Calculated properties

[r2SCAN+rVV10] LiBe2GaSe4 (Pmn2_1, no. 31): bulk elastic modulus = 60 GPa
[DFT (PBEsol)] RuPt (P-6m2, no. 187): bulk elastic modulus = 316 GPa
[r2SCAN meta-GGA] VF2 (Pa-3): bulk elastic modulus = 121 GPa
[r2SCAN meta-GGA] Na4WO5 (P-1, no. 2): bulk elastic modulus = 72 GPa
[r2SCAN+U] Na4NiRuO6 (C2, no. 5): bulk elastic modulus = 99 GPa
[r2SCAN+U+rVV10] O1-CoO2 (P-3m1): bulk elastic modulus = 78 GPa
[r2SCAN+rVV10] Ti2NbO (Cmmm): bulk elastic modulus = 185 GPa
[r2SCAN meta-GGA] Gd2Mn2Ni5Cu3 (Cmc2_1, no. 36): bulk elastic modulus = 128 GPa
[r2SCAN meta-GGA] Sc2CN (R-3m, no. 166): bulk elastic modulus = 182 GPa
[r2SCAN meta-GGA] HfCdZn4 (F-43m, no. 216), non-spin-polarized: bulk elastic modulus = 99 GPa
[DFT (PBEsol)] SnP (tin monophosphide) (I4mm, no. 107): bulk elastic modulus = 68 GPa
[r2SCAN+rVV10] YRu2Si2 (I4/mmm, no. 139): bulk elastic modulus = 165 GPa